According to WC, B incorporated on the Si sublattice (site 2 of 2) in ordered Ge₁.₅Si₁.₅N₄ (C2) (1 out of 6) (remark: doubtful: it includes the strain energy of another functional's geometry) has an energy of substitution of 2.35 eV.